Simulation summary

α-cristobalite SiO2(101) with 4.9 single silanols per nm², V atom (in C3H7O2V; bonded to 2 O, and to 2 O of the surface) of the adsorbed product of the step O-VO(OiPr)2* + H → O-VO(OiPr)* + iPrOH (earlier: VO(OiPr)3 binds at O-H and loses OiPr as iPrOH), coverage 0.61 per nm² | PBEsol ΔSCF on r²SCAN+rVV10 geometries (remark: not checked against measurements; the product may have lower forms; about the mean of a spin-split line; less sure for a transition metal in a compound) | core-level V 2p3/2 binding-energy shift (relative to V bonded to 4 O in gaseous VO(OiPr)3): -0.84 eV